First-principles data

[rev-vdW-DF2] TaMoS3Se (space group #156), neutral antisite Mo on the Se sublattice, 24-atom supercell: average outward relaxation of the first-neighbor shell around the defect = -0.188 Å, largest host-atom relaxation distance = 0.241 Å
[PBE] Re2N (space group #194), F substituting for N, 1 in every 8 substituted: density of states within about 0.4 eV of the Fermi energy = 0.381 states/eV per atom